Simulation summary

Formula	Symmetry	Functional	Remark	Result
Y₄GaTe₃ (yttrium gallium telluride)	Cmmm, #65	r2SCAN+rVV10	metallic, and in good metals electrons carry most of the heat	bulk over shear modulus 1.69; longitudinal sound speed 4.35 km/s; transverse sound speed 2.50 km/s; mean sound speed 2.78 km/s; Debye temperature 271 K; minimum lattice thermal conductivity 0.56 W/(m K)
K₃BiO₄ (potassium bismuth oxide)	P1̄, #2	r²SCAN	-	electron mass (at 4° from [111]) 0.62 m_e; electron mass (at 22° from a) 0.71 m_e; electron mass (at 17° from [01−1]) 0.76 m_e